Calculated properties

Na₂PbCuF₆ [No. 14]
functional: r²SCAN+U
size of the spin moment per copper atom with spin-orbit interaction included: 0.80 μ_B

Na₂ThPuTe₄ [No. 10]
functional: r²SCAN+rVV10
size of the spin moment per plutonium atom with spin-orbit interaction included: 5.10 μ_B
total spin magnetic moment with spin-orbit coupling: 5.77 μB per formula unit

Ag₃HgBr₂F₆ [No. 12]
functional: r²SCAN
size of the spin moment per silver atom with spin-orbit interaction included: 0.32 μ_B
size of the spin moment per bromine atom with spin-orbit interaction included: 0.17 μ_B

UVI₆ [No. 12]
functional: r²SCAN+U+rVV10
size of the spin moment per uranium atom with spin-orbit interaction included: 1.99 μ_B
size of the spin moment per vanadium atom with spin-orbit interaction included: 2.64 μ_B

Hf₈CoAu₂ [No. 12]
functional: r²SCAN
size of the spin moment per cobalt atom with spin-orbit interaction included: 1.65 μ_B

Cr3B7O13I [F-43c]
functional: r²SCAN+U
size of the spin moment per chromium atom with spin-orbit interaction included: 3.15 μ_B

HgOsCl6 [C2/c]
functional: r²SCAN+rVV10
size of the spin moment per osmium atom with spin-orbit interaction included: 1.08 μ_B

FeCoPt₃ [No. 11]
functional: r²SCAN
size of the spin moment per iron atom with spin-orbit interaction included: 3.38 μ_B
size of the spin moment per cobalt atom with spin-orbit interaction included: 2.16 μ_B
size of the spin moment per platinum atom with spin-orbit interaction included: 0.38 μ_B
total spin magnetic moment with spin-orbit coupling: 6.35 μB per formula unit

Cs₂RbNpBr₆ [No. 14]
functional: r²SCAN+rVV10
size of the spin moment per neptunium atom with spin-orbit interaction included: 3.63 μ_B
total spin magnetic moment with spin-orbit coupling: 3.88 μB per formula unit

Ba₃SbO₆ [No. 148]
functional: r²SCAN
size of the spin moment per oxygen atom with spin-orbit interaction included: 0.16 μ_B
total spin magnetic moment with spin-orbit coupling: 1.00 μB per formula unit

MnFePtGa [Imm2]
functional: r²SCAN
size of the spin moment per manganese atom with spin-orbit interaction included: 3.83 μ_B
size of the spin moment per iron atom with spin-orbit interaction included: 2.76 μ_B

BiCuF₅ [No. 15]
functional: r²SCAN+U
size of the spin moment per copper atom with spin-orbit interaction included: 0.79 μ_B

Hf₂CrMn₃ [No. 166]
functional: r²SCAN
size of the spin moment per hafnium atom with spin-orbit interaction included: 0.48 μ_B
size of the spin moment per chromium atom with spin-orbit interaction included: 2.60 μ_B
size of the spin moment per manganese atom with spin-orbit interaction included: 2.70 μ_B
total spin magnetic moment with spin-orbit coupling: 3.57 μB per formula unit

K2UCl5 [Pnma]
functional: r²SCAN+U
size of the spin moment per uranium atom with spin-orbit interaction included: 2.62 μ_B
total spin magnetic moment with spin-orbit coupling: 2.90 μB per formula unit

V2CrPt9 [P4/mmm]
functional: r²SCAN
size of the spin moment per vanadium atom with spin-orbit interaction included: 1.51 μ_B
size of the spin moment per chromium atom with spin-orbit interaction included: 3.29 μ_B
size of the spin moment per platinum atom with spin-orbit interaction included: 0.13 μ_B
total spin magnetic moment with spin-orbit coupling: 5.48 μB per formula unit

PbGdAgSe3 [P21/m]
functional: r²SCAN+rVV10
size of the spin moment per gadolinium atom with spin-orbit interaction included: 6.96 μ_B